Computed values

According to HSE06, Si-site Bi (Bi(Si)) in β-silicon nitride (charge -2, spin 1/2, about Cs symmetry, nucleus: N with 2 Si at 1.66 to 1.67 Å and 1 Bi at 2.39 Å, 2.39 Å from the atom with the most spin, mean of 2 alike) has a net p spin on the atom (in its PAW sphere) of 0.054 electrons.
According to HSE06, Al-site Zn paired with O-site C (Zn(Al)–C(O)) in α-alumina (charge +2, spin 1/2, about C1 symmetry, nucleus: O with 4 Al at 1.83 to 1.98 Å, 2.53 Å from the atom with the most spin) has a net p spin on the atom (in its PAW sphere) of 0.029 electrons.
At the HSE06 level, a missing Ge atom paired with Ge-site Hf (V(Ge)–Hf(Ge)) in alpha-quartz germanium dioxide (charge -1, spin 1/2, about C1 symmetry, nucleus: O with 1 O at 1.31 Å and 1 Hf at 2.57 Å, part of the defect and with the most spin) shows a net p spin on the atom (in its PAW sphere) of 0.554 electrons.
At the HSE06 level, Al on Ga's site next to Li on Ga's site in wurtzite GaN (P63mc) (charge -1, spin 1/2, about C1 symmetry, nucleus: N with 4 Ga at 1.95 to 1.96 Å, 2.99 Å from the atom with the most spin, the lower in isotropic coupling's size of 2 such) shows a net p spin on the atom (in its PAW sphere) of 0.032 electrons.
At the HSE06 level, Al-site vanadium in aluminum nitride (AlN) (charge 0, spin 1, about C3v symmetry, nucleus: N with 3 Al at 1.87 to 1.89 Å and 1 V at 1.97 Å, 1.97 Å from the atom with the most spin, mean of 3 alike) shows a net p spin on the atom (in its PAW sphere) of -0.004 electrons.
At the HSE06 level, Ni on Y's site in cubic Y2O3 (Ia-3) (charge -2, spin 1/2, on the Y site with 6 O at a mean 2.28 Å, about C1 symmetry, nucleus: O with 3 Y at 2.16 to 2.22 Å, 2.95 Å from the atom with the most spin) shows a net p spin on the atom (in its PAW sphere) of 0.008 electrons.
At the HSE06 level, Ti on Hf's site next to Zr on Hf's site in monoclinic HfO2 (P21/c) (charge +1, spin 1/2, about C1 symmetry, nucleus: O with 1 Zr at 2.03 Å and 2 Hf at 2.07 to 2.15 Å, 2.75 Å from the atom with the most spin) shows a net p spin on the atom (in its PAW sphere) of 0.032 electrons.
At the HSE06 level, Al on Zr's site next to C on O's site in monoclinic ZrO2 (P21/c) (charge +2, spin 1/2, on the O site with 3 Zr at a mean 2.09 Å, about C1 symmetry, nucleus: O with 1 C at 1.38 Å and 2 Zr at 2.13 to 2.19 Å, 1.38 Å from the atom with the most spin) shows a net p spin on the atom (in its PAW sphere) of 0.036 electrons.